{"formula": "a-SiO2 (4.1 OH/nm²)", "case": "isopropoxodimethylaluminium adsorbed on a full inhibitor layer of bis(dimethylamino)dimethylsilane (bound by SiMe2(NMe2)2 + H* → SiC4H12N* + C2H7N; 2.1 per nm²), simulation cell cross-section 1.45 nm²", "xc": "transition-state theory on r2SCAN+rVV10", "remark": "not checked against measurements; one patch of a glass that a learned potential made; the slab has a lower form; with estimated vibrations", "log10 of the prefactor of molecular desorption in s⁻¹ (250 °C)": 21.0}
{"formula": "a-MoO3 surface (4.1 OH nm⁻²) representing the native oxide of molybdenum", "case": "reaction Ru(tmm)(CO)3 → Ru(tmm)(CO)2* + CO (Ru(tmm)(CO)3 = tricarbonyl(trimethylenemethane)ruthenium) at a full inhibitor layer of butylphosphonic acid (bound by BuPO3H2 + OH* → PC4H10O3* + H2O; 3.4 per nm²), simulation cell cross-section 1.46 nm²", "xc": "rev-vdW-DF2//r2SCAN+rVV10", "remark": "not checked against measurements; one patch of a glass that a learned potential made", "reaction energy (from the separated reactants to the adsorbed products) [eV]": 1.21}
{"formula": "amorphous WO3 with 4.1 OH per nm² (a model of tungsten's native oxide), carrying the product of O-H* + RuCpEt(CO)2 → O-Ru(C5H5)(CO)2* + C2H6", "case": "reaction Ru(C5H5)(CO)2* + H2 → RuH(CO)2* + CpH, in-plane cell area 1.46 nm², pressure of the gas 10 Pa", "xc": "transition-state theory on rev-vdW-DF2//r2SCAN+rVV10", "remark": "not checked against measurements; a lower path may exist; one patch of a glass that a learned potential made; other bonds change too; the precursor's own reaction is doubtful", "log10 of the net rate per site in s⁻¹, ignoring competing reactions (150 °C)": -16.4, "log10 of the net rate per site in s⁻¹, ignoring competing reactions (250 °C)": -12.3, "log10 of the net rate per site in s⁻¹, ignoring competing reactions (350 °C)": -9.5, "log10 of the net rate per site in s⁻¹, ignoring competing reactions (450 °C)": -7.5}
{"formula": "bare W(110)", "case": "HfCl4 adsorbed on a full inhibitor layer of benzenethiol (bound by PhSH → C6H5S* + ½ H2; 2.0 per nm²), 1.48 nm² cell", "xc": "r2SCAN+rVV10", "shortest distance from the molecule's Hf to an inhibitor's C [Å]": 2.51, "height of the precursor's Hf above the undisturbed layer's top heavy atom [Å]": 2.5, "net Bader charge of the adsorbed molecule [e]": -0.13}
{"formula": "bare TiN(100)", "case": "reaction [C2H5S]* + Mo(CO)6 → [C2H5S]Mo(CO)5* + CO at a full inhibitor layer of ethanethiol (bound by EtSH → C2H5S* + ½ H2; 5.0 per nm²), 1.78 nm² cell, gas at 10 Pa", "xc": "transition-state theory on rev-vdW-DF2//r2SCAN+rVV10", "remark": "not checked against measurements; an unconfirmed saddle; its electronic state is in doubt; other bonds change too; with estimated vibrations", "log10 of the net rate per site in s⁻¹, ignoring competing reactions (150 °C)": -18.5, "log10 of the net rate per site in s⁻¹, ignoring competing reactions (250 °C)": -15.3, "log10 of the net rate per site in s⁻¹, ignoring competing reactions (350 °C)": -13.2}
{"formula": "a-HfO2 (6.7 OH/nm²)", "case": "reaction [C4H9S]* + Hf(NO3)4 → NO3* + [C4H9S]Hf(NO3)3 at a full inhibitor layer of butanethiol (bound by BuSH + OH* → C4H9S* + H2O; 3.3 per nm²), less one molecule per cell,, in-plane cell area 1.19 nm², pressure of the gas 10 Pa", "xc": "transition-state theory on rev-vdW-DF2//r2SCAN+rVV10", "remark": "not checked against measurements; no saddle was found; one patch of a glass that a learned potential made; the products lie above the transition state; with estimated vibrations", "log10 of the net rate per site in s⁻¹, ignoring competing reactions (150 °C)": -5.8, "log10 of the net rate per site in s⁻¹, ignoring competing reactions (250 °C)": -2.9, "log10 of the net rate per site in s⁻¹, ignoring competing reactions (350 °C)": -1.6}
{"formula": "native oxide of Co metal (wurtzite CoO(0001) model, 5.7 bridging OH groups per nm²)", "case": "reaction Ru(tmm)(CO)3 → C7H5O3Ru* + H* (by C-H scission, and then H2O leaves to the gas; Ru(tmm)(CO)3 = tricarbonyl(trimethylenemethane)ruthenium) at a full inhibitor layer of butanethiol (bound by BuSH + OH* → C4H9S* + H2O; 5.7 per nm²), less one molecule per cell,, in-plane cell area 1.40 nm², pressure of the gas 10 Pa", "xc": "transition-state theory on rev-vdW-DF2//r2SCAN+rVV10", "remark": "not checked against measurements; from a constrained structure, not a true saddle; the highest top is that of the by-product's leaving; the true top may be higher; this method nearly closes the oxide's gap; with estimated vibrations", "log10 of the net rate per site in s⁻¹, ignoring competing reactions (150 °C)": -36.5, "log10 of the net rate per site in s⁻¹, ignoring competing reactions (250 °C)": -29.7, "log10 of the net rate per site in s⁻¹, ignoring competing reactions (350 °C)": -25.0}
{"formula": "amorphous Si3N4, surface groups: 4.3 NH2/nm² + 4.3 NH/nm²", "case": "reaction N-H* + Ru(EtCp)2 → N-Ru(EtCp)* + EtCpH (Ru(EtCp)2 = bis(ethylcyclopentadienyl)ruthenium) at a full inhibitor layer of octylphosphonic acid (bound by OctPO3H2 + NH2* → PC8H18O3* + NH3; 4.3 per nm²), less one molecule per cell,, in-plane cell area 1.16 nm², pressure of the gas 10 Pa", "xc": "transition-state theory on HSE06-D3(BJ)//r2SCAN+rVV10", "remark": "not checked against measurements; from a constrained structure, not a true saddle; its edge-sharing tetrahedra may be unusually reactive; one patch of a glass that a learned potential made; the final products' energy is unknown; the reference layer relaxed to a lower form; the slab has a lower form; with estimated vibrations", "log10 of the net rate per site in s⁻¹, ignoring competing reactions (150 °C)": -79.9, "log10 of the net rate per site in s⁻¹, ignoring competing reactions (250 °C)": -64.9, "log10 of the net rate per site in s⁻¹, ignoring competing reactions (350 °C)": -54.7}
{"formula": "clean Cu(110) surface", "case": "reaction Ru(tmm)(CO)3 → Ru(CO)3* + tmm* (Ru(tmm)(CO)3 = tricarbonyl(trimethylenemethane)ruthenium) at a full inhibitor layer of (dimethylamino)trimethylsilane (bound by SiMe3(NMe2) → SiC5H14N* + ½ H2; 1.9 per nm²), simulation cell cross-section 1.08 nm²", "xc": "rev-vdW-DF2//r2SCAN+rVV10", "remark": "not checked against measurements; a surface atom is drawn up, over an unknown barrier; the inhibitors move aside, over an unknown barrier", "reaction energy (from the separated reactants to the adsorbed products) [eV]": -0.15}
{"formula": "clean Ru(0001) surface", "case": "HfCl4 adsorbed on a full inhibitor layer of p-toluidine (bound by toluidine → C7H8N* + ½ H2; 1.9 per nm²), simulation cell cross-section 1.57 nm²", "xc": "optB88-vdW//r2SCAN+rVV10", "remark": "not checked against measurements", "molecular adsorption energy (negative if bound) [eV]": -1.07}
{"formula": "bare NiAl(110)", "case": "reaction Hf(NMe2)4 → C8H23HfN4* + H* (by C-H scission; Hf(NMe2)4 = tetrakis(dimethylamido)hafnium) at a full inhibitor layer of butanethiol (bound by BuSH → C4H9S* + ½ H2; 6.5 per nm²), 0.92 nm² cell, gas at 10 Pa", "xc": "transition-state theory on r2SCAN+rVV10", "remark": "not checked against measurements; a surface atom is drawn up, over an unknown barrier; crowded by its periodic images; from a constrained structure, not a true saddle; the final products' energy is unknown; the inhibitors move aside, over an unknown barrier; with estimated vibrations", "log10 of the net rate per site in s⁻¹, ignoring competing reactions (150 °C)": -81.4, "log10 of the net rate per site in s⁻¹, ignoring competing reactions (250 °C)": -67.1, "log10 of the net rate per site in s⁻¹, ignoring competing reactions (350 °C)": -57.4}
{"formula": "clean Mo(110) surface", "case": "reaction Ta(NtBu)(NMe2)3 → Ta(NtBu)(NMe2)2* + NMe2* (Ta(NtBu)(NMe2)3 = (tert-butylimido)tris(dimethylamido)tantalum) at a full inhibitor layer of aniline (bound by aniline → C6H6N* + ½ H2; 2.6 per nm²), less one molecule per cell,, simulation cell cross-section 1.54 nm²", "xc": "optB88-vdW//r2SCAN+rVV10", "remark": "not checked against measurements; from a constrained structure, not a true saddle; its electronic state is in doubt", "activation barrier (from the adsorbed state) [eV]": 0.67}
{"formula": "bare W2N(001) isostructural with tetragonal β-Mo2N", "case": "reaction HfCl4 → HfCl3* + Cl*, simulation cell cross-section 1.46 nm²", "xc": "RPBE//r2SCAN+rVV10", "remark": "not checked against measurements; a structure isn't fully relaxed; its electronic state is in doubt; the slab has a lower form", "reaction energy (from the separated reactants to the adsorbed products) [eV]": -1.43}
{"formula": "clean Pt(111) surface", "case": "reaction MoO2(acac)2 → MoO2(acac)* + acac* (MoO2(acac)2 = bis(acetylacetonato)dioxomolybdenum), simulation cell cross-section 1.67 nm²", "xc": "rev-vdW-DF2//r2SCAN+rVV10", "remark": "r2SCAN+rVV10 missed its lab check on barriers; a lower path may exist; a structure isn't fully relaxed; its electronic state is in doubt; the saddle covers only part of the step", "transition-state energy (relative to the separated reactants) [eV]": -0.30}
{"formula": "unpassivated (111)-oriented CoSi2 with a terminal Si-Co-Si trilayer", "case": "reaction Hf(NMe2)4 → C8H23HfN4* + H* (by C-H scission; Hf(NMe2)4 = tetrakis(dimethylamido)hafnium) at a full inhibitor layer of butanethiol (bound by BuSH → C4H9S* + H*; 3.6 per nm²), in-plane cell area 1.10 nm², pressure of the gas 10 Pa", "xc": "transition-state theory on optB88-vdW//r2SCAN+rVV10", "remark": "not checked against measurements; from a constrained structure, not a true saddle; with estimated vibrations", "Arrhenius activation energy of the reaction from the adsorbed state (250 °C) [eV]": 2.07, "log10 of the rate constant of the reaction from the adsorbed state in s⁻¹ (250 °C)": -13.5, "log10 of the reaction probability per collision (250 °C)": -22.8}
{"formula": "amorphous Al2O3 with 7.2 OH per nm²", "case": "reaction O-[C4H12NSi]* + MoCl5 → O-MoCl4* + [C4H12NSi]Cl at a full inhibitor layer of bis(dimethylamino)dimethylsilane (bound by SiMe2(NMe2)2 + H* → SiC4H12N* + C2H7N; 1.8 per nm²), 1.11 nm² cell, gas at 10 Pa", "xc": "transition-state theory on HSE06-D3(BJ)//r2SCAN+rVV10", "remark": "not checked against measurements; an unconfirmed saddle; one patch of a glass that a learned potential made; other bonds change too; the slab has a lower form; with estimated vibrations", "log10 of the net rate per site in s⁻¹, ignoring competing reactions (250 °C)": -3.8, "log10 of the net rate per site in s⁻¹, ignoring competing reactions (400 °C)": -3.3, "log10 of the net rate per site in s⁻¹, ignoring competing reactions (550 °C)": -2.9}